DFT results

r²SCAN+D4 run on Na5LiSb2 [P4/mmm] (remark: doubtful: it includes the strain energy of another functional's geometry) finished: ΔE_mix vs. Fm-3m Li3Sb and Fm-3m Na3Sb = 54.20 meV/atom